First-principles data

Task: estimate the optB88-vdW//rev-vdW-DF2 result for the SiBr adsorbate on the Si termination of hexagonal MoSi$_2$(10$\bar{1}$1) (remark: the same calculation in rev-vdW-DF2 missed its lab check).
Answer: E$_{form}$ (ref. SiH$_4$(g), HBr(g), H$_2$(g)) -1.67 eV

Q: What does HSE06 on r2SCAN geometries give for an O atom (bonded to 1 In, 1 Ga and 2 Zn; 3.24 Å from the defect) at interstitial H (charge -1; as H on metal; nearest metals Zn at 1.7 Å, Zn at 1.8 Å, Zn at 1.9 Å, In at 3.3 Å and In at 3.3 Å) in amorphous oxide with a metal composition of In:Ga:Zn = 5:1:3 (remark: such values missed their lab check; a learned potential made the glass; usually not the lowest form at this charge)?
A: The ¹⁷O QCC (C_Q) is -4.48 MHz.

Q: What does HISS give for interstitial H near the interface of amorphous HfO2 on amorphous In2O3 (0.5 Å into the amorphous HfO2 from interface 2, bonded to 1 O at charge +1, bonded to 2 In at charge -1) (remark: one site in one model; shallow levels aren't counted; its depth differs with its charge)?
A: The charge state stable throughout the band gap of amorphous In$_2$O$_3$ is 1 e.

Q: What does r2SCAN+rVV10 give for the reaction O-Hf(NEtMe)3* + H2S → O-Hf(NEtMe)2(SH)* + HNEtMe (co-reactant's ligand exchange; following O-H* + Hf(NEtMe)4 → O-Hf(NEtMe)3* + HNEtMe; the grafted Hf is bonded to one O and one OH of the surface) on α-cristobalite SiO2(101) with 4.9 single silanols per nm² (1.63 nm² cell) (remark: this method missed its lab check on barriers; a lower path may exist; the saddle may be that of another motion)?
A: The activation energy from the adsorbed state is 0.41 eV, the apparent activation energy (TS relative to the separated reactants) is -0.07 eV, the E$_a$,rev (from adsorbed products) is 0.60 eV and the overall activation energy, largest rise from any state to a later one, with desorption included is 0.45 eV.

Q: What does vdW-DF2 give for ZnMe2 adsorbed on bare TiN(100) (0.86 intact molecules per nm²) (remark: the same calculation in r2SCAN+rVV10 missed its lab check)?
A: The E$_{ad}$ (negative values indicate attraction to the surface) is -0.44 eV.

Task: estimate the rev-vdW-DF2 result for the reaction WOF4(g) + 5 SiH2Cl2(g) → WSi2(s) + 2 SiF2(g) + SiO(g) + 10 HCl(g) (remark: this method missed its lab check, putting depositions too far uphill).
Answer: ΔE$_{el}$ for the reaction 7.79 eV, reaction free energy ΔG(T = 200 °C, p$_i$ = 1 bar for each gas) 3.10 eV, reaction free energy ΔG(T = 300 °C, p$_i$ = 1 bar for each gas) 2.19 eV and reaction free energy ΔG(T = 400 °C, p$_i$ = 1 bar for each gas) 1.28 eV

Q: What does r2SCAN+rVV10 give for initially bare Ag(100), after adsorbing 0.8 Br per nm² (1.33 nm² cell) (remark: from a provisional projection)?
A: The initial mean ICOHP of intact Ag–Ag backbonds, surface Ag later bonded to 1 added Br is -0.65 eV and the back-bond strength as mean ICOHP after modification, intact Ag–Ag bonds of surface Ag bonded to 1 added Br is -0.61 eV.

Task: estimate the RPBE//r2SCAN+rVV10 result for the reaction GeH4(g) → GeH3* + H* (dissociative adsorption) at facing atoms of two dimer rows (bare Si and bare Si) on clean Si(001)-(2×1) surface (2.36 nm² surface cell) (remark: not checked against measurements; a state with two lone dangling bonds may have a lower, spin-polarized form).
Answer: energy of the product relative to the separated reactants -1.38 eV

Task: estimate the one-shot HSE06 on r2SCAN+rVV10 orbitals and geometries result for an unsupported 8-cation-layer (010) slab cleaved from ferroelectric o-HfO$_2$ (Pca21) (c as the polar axis, lateral cell dimensions optimized, areas of the unrelaxed slab, no adsorbates) (remark: not checked against measurements; the k-mesh can miss a band edge).
Answer: E$_{vac}$ − E$_{VBM}$ averaged over both surfaces 8.22 eV, electron affinity χ (two-surface average) 2.74 eV and calculated band gap (counting any surface states) 5.5 eV

Task: estimate the r2SCAN-D4//ωB97X-D3(BJ) result for the gas-phase dissociative ionization e⁻ + Ru(OH) → Ru + OH⁺ + 2 e⁻ (remark: not checked against measurements; an atom's spin-orbit lowering may be too small).
Answer: minimum energy thermochemically required for the reaction at 0 K 16.34 eV

Q: What does RPBE ΔSCF on r2SCAN+rVV10 geometries give for an O atom (bonded to C, and to W of the surface; accepting an H bond from O) of intact adsorbed acetylacetone (enol) on pristine tungsten (110) substrate (coverage 0.88 × 10¹⁴ cm⁻²) (remark: its lab check passed, but had no case like this)?
A: The O 1s binding energy (referenced to the Fermi level, calibrated to one measured line) is 531.24 eV.

Q: What does r2SCAN+rVV10 give for wurtzite AlN with Y on 16.7% of the cation sites ((0001) film at +2% biaxial strain, one quasi-random Al40Y8N48 cell, lowest unconstrained path found for polarization reversal in 48 formula units)?
A: The average volume per cation in the transition-state structure is 23.56 Å3, the transition-state c/a ratio is 1.530 and the calculated band gap (at the transition state) is 3.4 eV.

Q: What does LAK on r2SCAN geometries give for an O atom (bonded to 3 In; 3.28 Å from the defect) at an O vacancy holding one H (charge +1; as H on metal; the missing O was bonded to 3 In; nearest metals In at 2.2 Å, In at 2.2 Å, In at 3.0 Å, Zn at 3.2 Å and In at 3.7 Å) in InGaZnO$_4$ (amorphous, low density, 4.75 g/cm³) (remark: such values missed their lab check; a learned potential made the glass; the sign means little, as η is near 1)?
A: The ¹⁷O QCC (C_Q) is -3.78 MHz.

Task: estimate the HSE06-D3(BJ)//r2SCAN+rVV10 result for the reaction MoCp2H2 → MoH(C5H5)2* + H* (MoCp2H2 = bis(cyclopentadienyl)dihydridomolybdenum) on amorphous Al2O3 with 7.2 OH per nm² (1.11 nm² cell) (remark: r2SCAN+rVV10 missed its lab check on barriers; one patch of a glass that a learned potential made; the slab has a lower form).
Answer: activation barrier from the adsorbed state 2.17 eV and apparent barrier (transition state vs. separated reactants) 0.94 eV

Task: estimate the r2SCAN result for a Ga atom (bonded to 5 O; to 4 O without the defect; 2.44 Å from the defect) at an O vacancy (charge +2; the missing O was bonded to 3 Ga; nearest metals Ga at 1.7 Å, Ga at 2.1 Å, Ga at 2.2 Å, Ga at 2.4 Å and Ga at 3.2 Å) in amorphous In-Ga-O with In:Ga = 1:5 (remark: such values missed their lab check; a learned potential made the glass).
Answer: NQCC C_Q for Ga-71 -9.1 MHz and quadrupolar asymmetry parameter η$_Q$ 0.46

Task: estimate the binary-encounter-Bethe (BEB) theory on Hartree-Fock orbitals with an ωB97M-V threshold result for gaseous ZrF4(NCMe) (name: (acetonitrile)tetrafluorozirconium) (remark: not checked against measurements; its ionization threshold is unsure; Hartree-Fock's electronic state may differ from DFT's).
Answer: total electron-impact ionization cross section Q$_{ion}$(200 eV) 11.1 Å², total electron-impact ionization cross section Q$_{ion}$(500 eV) 7.18 Å² and total electron-impact ionization cross section Q$_{ion}$(1000 eV) 4.54 Å²

Q: What does PBEsol ΔSCF on r2SCAN+rVV10 geometries give for a surface O atom (bonded to 3 Ru, and to Zr of the adsorbate; 0.2 Å above the adsorbate-free surface's top heavy atom) beside intact adsorbed ZrCl4 on Ru(0001), with a quarter layer of O in hcp hollows (2×2) (coverage 0.99 per nm²) (remark: its lab check passed, but had no case like this)?
A: The O 1s binding energy (referenced to the Fermi level, calibrated to one measured line) is 531.06 eV.

Task: estimate the r2SCAN+rVV10 result for Ir adatom (single) on Ir(111), top layer Ir_3Ge in composition (remark: this method missed its lab check on metal adatoms; the added element's arrangement is assumed; one such structure, met by chance).
Answer: atomic adsorption energy with respect to the isolated atom, once incorporated into or reconstructing the surface -7.870 eV

Q: What does rev-vdW-DF2 + harmonic transition-state theory give for inward diffusion of N at the Ni/Si-terminated NiSi(111) surface (axes b < a < c, the most weakly bound atom of an adsorbed layer of 5.2 N atoms/nm² (4 per cell), with the others left on the surface, from its most stable site on the surface to that up to 2.15 Å deep) (remark: not checked against measurements; the layer reconstructs the surface, and other reconstructions may be lower)?
A: The decadic logarithm of the 200 °C rate coefficient in s⁻¹ is -9.7, the decadic logarithm of the 300 °C rate coefficient in s⁻¹ is -5.7 and the decadic logarithm of the 400 °C rate coefficient in s⁻¹ is -3.0.

Q: What does HSE06 give for H interstitial in amorphous In-Ga-Zn-O (In:Ga:Zn = 4:1:1) (N = 174 atoms, sample 6) (remark: a learned potential made the glass; the activation energy is too high, to judge by measurements)?
A: The percolation threshold energy for long-range hopping above the most stable site, charge state +1 is 1.74 eV.

Task: estimate the HISS result for a substitutional nitrogen impurity (N_O) in amorphous In-Ga-Zn-O of composition In:Ga:Zn = 2:1:1 (½N$_2$ and ½O$_2$ reservoirs, electron chemical potential at the CBM, O site with Ga/Zn/In bonds of 1.84/1.86/2.14 Å in the defect-free cell) (remark: a learned potential made the glass; not checked against measurements, and a related check on crystals missed; one site in one model; includes a lasting rearrangement of the glass).
Answer: defect formation energy E^f[X^q] for q = +1 5.07 eV

Task: estimate the PBE0-D3(BJ)//ωB97X-D3(BJ) result for the gas-phase dissociative ionization e⁻ + PtS → Pt + S⁺ + 2 e⁻ (remark: not checked against measurements; includes a large, rough spin-orbit shift; a ground state's spin is unsure).
Answer: minimum energy thermochemically required for the reaction at 0 K 14.42 eV

Q: What does r2SCAN with HSE06 band edges give for a bromine-on-nitrogen substitution in alpha-trisilicon tetranitride (6c Wyckoff site, 3-fold coordinated by silicon at 1.73 Å on average, optimal growth conditions for incorporation, bromine and nitrogen chemical potentials of -1.15 and -2.23 eV relative to the pure elements) (remark: not converged with the cell's size; an unsure finite-size correction; not checked against measurements)?
A: The charge-state -3 formation energy (E$_F$ at the VB maximum) is 20.27 eV and the charge-state -4 formation energy (E$_F$ at the VB maximum) is 26.42 eV.

Task: estimate the PBE0-D3(BJ)//ωB97X-D3(BJ) result for the reaction BiOF(g) → BiO(g) + F(g) (remark: not checked against measurements).
Answer: energy required to break the bond at T = 0 K 3.83 eV